First-principles data

AlN (Fm-3m) by r2SCAN → energy relative to the wurtzite structure 165.6 meV/atom
zincblende copper(I) chloride, initial structure: zinc blende by r2SCAN (remark: doubtful: it includes the strain energy of another functional's geometry) → energy relative to the wurtzite structure -0.90 meV/atom
zinc-blende CdSe (F-43m) by SCAN → energy relative to the wurtzite structure -0.38 meV/atom
ZnO (P63/mmc) by LDA → energy relative to the wurtzite structure 286.1 meV/atom
InSb (P63/mmc) by LDA (remark: doubtful: it includes the strain energy of another functional's geometry) → energy relative to the wurtzite structure 110.5 meV/atom
indium nitride (P6̄m2), WC-type before relaxation by r2SCAN+D3(BJ) (remark: doubtful: it includes the strain energy of another functional's geometry) → energy relative to the wurtzite structure 555.9 meV/atom
rocksalt cadmium sulfide (Fm3̄m) by PBEsol (remark: doubtful: it includes the strain energy of another functional's geometry) → energy relative to the wurtzite structure 82.74 meV/atom
gallium nitride (P6₃/mmc) by PBEsol → energy relative to the wurtzite structure 481.6 meV/atom
rocksalt boron phosphide by PBE (remark: doubtful: it includes the strain energy of another functional's geometry) → energy relative to the wurtzite structure 1054 meV/atom
aluminum phosphide (P6̄m2) by PET-OMAD-S (machine-learned potential) → energy relative to the wurtzite structure 400.9 meV/atom
zinc-blende InAs (F-43m) by PBEsol (remark: doubtful: it includes the strain energy of another functional's geometry) → energy relative to the wurtzite structure -8.47 meV/atom
rocksalt gallium arsenide (Fm3̄m) by PBE (remark: doubtful: it includes the strain energy of another functional's geometry) → energy relative to the wurtzite structure 314.2 meV/atom